Calculations on SiH2I2* → SiHI2* + H* on Br-precovered, Si-terminated Mo3Si(110) (7.4 Br/nm²) (1.35 nm² cell) with harmonic transition-state theory on rev-vdW-DF2 (remark: this method missed its lab check on clean surfaces' barriers; the layer rearranges into a higher form than its reference, and a lower one may exist; only an estimate, as no saddle converged) yield a log10(k_1/s⁻¹), forward step, T = 200 °C of 3.9, a log10(k_1/s⁻¹), forward step, T = 300 °C of 5.4 and a log10(k_1/s⁻¹), forward step, T = 400 °C of 6.5.
Calculations on the CH3C(O)CHC(CH2)O* → CH3CCHC(CH2)O* + O* step on the (001) face of Al/Cu-terminated η2-CuAl, indexed with b < c < a with harmonic transition-state theory on rev-vdW-DF2 (remark: this method missed its lab check on barriers) yield a log10(k_1/s⁻¹), forward step, T = 200 °C of -1.5, a log10(k_1/s⁻¹), forward step, T = 300 °C of 0.9, a log10(k_1/s⁻¹), forward step, T = 400 °C of 2.5 and a base-10 logarithm of the per-site reverse rate constant in s⁻¹ at 300 °C and unit coverages of -0.8.
Calculations on the reaction Ru(C2H5)Cp(CO)2* → RuCp(CO)2* + C2H5* on Ru(10-15) precovered with 8.9 CO per nm² (1.69 nm² cell) with harmonic transition-state theory on rev-vdW-DF2 (remark: this method missed its lab check on clean surfaces' barriers; the barrier may be far too high, as the path may not begin at the reactant's lowest pose; may be too fast, as any rise to the separated fragments isn't counted) yield a log10(k_1/s⁻¹), forward step, T = 200 °C of 3.8, a log10(k_1/s⁻¹), forward step, T = 300 °C of 5.6 and a log10(k_1/s⁻¹), forward step, T = 400 °C of 6.9.
With harmonic transition-state theory on rev-vdW-DF2, we obtain for the reaction Hf(NH2)CpCl2* → HfCp(NH)Cl2* + H* on Hf/N-terminated HfN(100) (remark: this method missed its lab check on barriers; the barrier may be too low, as DFT didn't follow the whole path) a log10(k_1/s⁻¹), forward step, T = 200 °C of 0.7, a log10(k_1/s⁻¹), forward step, T = 300 °C of 2.9, a log10(k_1/s⁻¹), forward step, T = 400 °C of 4.5 and a base-10 logarithm of the per-site reverse rate constant in s⁻¹ at 300 °C and unit coverages of 0.6.
Calculations on CH3OH* → CH3O* + H* on Rh(111) with 2.5 nm⁻² of preadsorbed N,N'-dimethylacetamidinate (1.57 nm² cell, Me-amd: N,N'-dimethylacetamidinate) with harmonic transition-state theory on optB88-vdW//rev-vdW-DF2 (remark: the same calculation in rev-vdW-DF2 missed its lab check on clean surfaces' barriers) yield a log10(k_1/s⁻¹), forward step, T = 200 °C of 4.8, a log10(k_1/s⁻¹), forward step, T = 300 °C of 6.0, a log10(k_1/s⁻¹), forward step, T = 400 °C of 6.8 and a base-10 logarithm of the per-site reverse rate constant in s⁻¹ at 300 °C and unit coverages of 6.7.
With harmonic transition-state theory on RPBE//rev-vdW-DF2, we obtain for the Al(CH3CH(CH2)CH3)2(CH2CHCH2)* → Al(CH3CH(CH2)CH3)(CH2CHCH2)* + CH3CH(CH2)CH3* step on an Al-terminated NiAl(100) slab a log10(k_1/s⁻¹), forward step, T = 200 °C of 8.2, a log10(k_1/s⁻¹), forward step, T = 300 °C of 8.9, a log10(k_1/s⁻¹), forward step, T = 400 °C of 9.4, a base-10 logarithm of the per-site reverse rate constant in s⁻¹ at 300 °C and unit coverages of 0.3 and a log10 of the reactive uptake coefficient per gas-surface collision at T = 300 °C of -0.6.
Calculations on the reaction Al(CH3)2(Cp)* → Al(CH3)(Cp)* + CH3* on Al-terminated D023-ZrAl3(110) with harmonic transition-state theory on optB88-vdW//rev-vdW-DF2 (remark: the same calculation in rev-vdW-DF2 missed its lab check on barriers; the saddle has no imaginary mode on a rigid slab) yield a log10(k_1/s⁻¹), forward step, T = 200 °C of 12.4, a log10(k_1/s⁻¹), forward step, T = 300 °C of 12.4, a log10(k_1/s⁻¹), forward step, T = 400 °C of 12.4, a base-10 logarithm of the per-site reverse rate constant in s⁻¹ at 300 °C and unit coverages of 10.4 and a log10 of the reactive uptake coefficient per gas-surface collision at T = 300 °C of 0.0.
With harmonic transition-state theory on r2SCAN+rVV10//rev-vdW-DF2, we obtain for the surface reaction SiH2Cl2* → SiHCl2* + H* over NiSi(111) (Ni/Si termination) at an iPr-amd coverage of 1.3 per nm² (1.54 nm² cell, iPr-amd: N,N'-diisopropylacetamidinate) (remark: the same calculation in rev-vdW-DF2 missed its lab check on clean surfaces' barriers; the saddle is mainly another motion than the bond's breaking) a log10(k_1/s⁻¹), forward step, T = 200 °C of 9.8, a log10(k_1/s⁻¹), forward step, T = 300 °C of 10.1, a log10(k_1/s⁻¹), forward step, T = 400 °C of 10.3, a base-10 logarithm of the per-site reverse rate constant in s⁻¹ at 300 °C and unit coverages of -0.5 and a log10 of the probability of reaction per impinging gas molecule at 300 °C, provided the layer does not block it of -1.3.
Calculations on the reaction Cu(dmap)2* → Cu(CH3N(CH3)CH2C(CH3)O)(dmap)* + H* on Al-terminated θ-CuAl2(001) (dmap: 1-dimethylamino-2-propoxide) with harmonic transition-state theory on optB88-vdW//rev-vdW-DF2 (remark: the same calculation in rev-vdW-DF2 missed its lab check on barriers; a bond is so stretched that an adsorbate may be little more than its pieces; the barrier may be too low, as DFT didn't follow the whole path; the barrier may be far too high, as the path may not begin at the reactant's lowest pose) yield a log10(k_1/s⁻¹), forward step, T = 200 °C of 0.9, a log10(k_1/s⁻¹), forward step, T = 300 °C of 3.2 and a log10(k_1/s⁻¹), forward step, T = 400 °C of 4.9.
With harmonic transition-state theory on rev-vdW-DF2, we obtain for NH3* → NH2* + H* on N-precovered, Si-terminated TaSi2(10-12) (7.9 N/nm²) (1.53 nm² cell) (remark: this method missed its lab check on clean surfaces' barriers; the surface itself rearranges; the barrier may be too high, as the path starts above the reactants' lowest state; the layer rearranges into a higher form than its reference, and a lower one may exist; the search may have missed a lower arrangement of the layer; may include a further rebuilding of the surface) a log10(k_1/s⁻¹), forward step, T = 200 °C of 0.1, a log10(k_1/s⁻¹), forward step, T = 300 °C of 2.4, a log10(k_1/s⁻¹), forward step, T = 400 °C of 4.0 and a base-10 logarithm of the per-site reverse rate constant in s⁻¹ at 300 °C and unit coverages of -6.7.
Calculations on HCOOH(ads) → HCOO(ads) + H(ads) on Mo(110) at a N(CH3)2 precoverage of 2.7 nm⁻² (1.12 nm² cell) with harmonic transition-state theory on r2SCAN+rVV10//rev-vdW-DF2 (remark: the same calculation in rev-vdW-DF2 missed its lab check on clean surfaces' barriers) yield a log10(k_1/s⁻¹), forward step, T = 200 °C of 11.0, a log10(k_1/s⁻¹), forward step, T = 300 °C of 11.4, a log10(k_1/s⁻¹), forward step, T = 400 °C of 11.6 and a base-10 logarithm of the per-site reverse rate constant in s⁻¹ at 300 °C and unit coverages of -2.9.
Calculations on the reaction HF* → F* + H* on Al-terminated Ni2Al3(10-11) with harmonic transition-state theory on optB88-vdW//rev-vdW-DF2 (remark: the same calculation in rev-vdW-DF2 missed its lab check on barriers) yield a log10(k_1/s⁻¹), forward step, T = 200 °C of 12.4, a log10(k_1/s⁻¹), forward step, T = 300 °C of 12.4, a log10(k_1/s⁻¹), forward step, T = 400 °C of 12.4, a base-10 logarithm of the per-site reverse rate constant in s⁻¹ at 300 °C and unit coverages of -7.5 and a log10 of the reactive uptake coefficient per gas-surface collision at T = 300 °C of 0.0.